| Compound | Symmetry | System | Method | Remark | Directional harmonic mean hole mass ⟨1/m$_{h}$*⟩⁻¹ [m₀] |
|---|---|---|---|---|---|
| rhombohedral AlSc$_{2}$In$_{2}$N$_{5}$ | R3m | - | revPBE | - | 0.688 |
| GeSnO4 | Pmn21 | - | GLLB-SC | - | 1.773 |
| trigonal W$_{2}$Mo$_{2}$Se$_{7}$Te | P3m1 | - | WC | - | 1.212 |
| monoclinic ordered Sn$_{0.2}$Ge$_{0.4}$Si$_{0.4}$ | Cm | biaxial ε$_{∥}$ = +1%, (001) plane | GGA-PBEsol | doubtful: the gap is so narrow that the bands may be inverted | 0.083 |